DFT results

Task: estimate the r2SCAN+rVV10 result for the (10-10) surface of wurtzite LiBr (P63mc) (10.7 Å film).
Answer: electron affinity 1.8 eV

Q: What does r2SCAN+rVV10 give for the (001) surface of CrIr4 (I4/m) (9.4 Å film)?
A: The work function is 5.3 eV.